First-principles data

compound	space group	case	method	remark	electron effective mass [m_0]
triclinic PdS2Br6	P-1, #2	at 2 gigapascals	TASK	-	0.64
tetragonal In4Ga3AlP8	P-4m2, #115	-	DFT (PBEsol)	-	0.10
Ba2HfZrF12	C222	+1.5% biaxial strain in the (100) plane, other dimensions held	DFT (PBEsol)	doubtful	8.08
triclinic CH3F2NOS	P-1, #2	at 0.5 gigapascals	r2SCAN+D3(BJ)-ATM	-	1.07
monoclinic Mg2Cd2HgTe5	Cm, #8	(001) in-plane biaxial strain of +2%, no out-of-plane cell relaxation	DFT (PBEsol)	-	0.08
rhombohedral SrZnSi2O6	R-3, #148	-	PBEsol+D3	-	0.47
monoclinic Lu2TaNbN4O2	Pm, #6	-	r2SCAN meta-GGA	-	1.48
MgGa2HfN4	P2/m	-	DFT (PBEsol)	-	0.42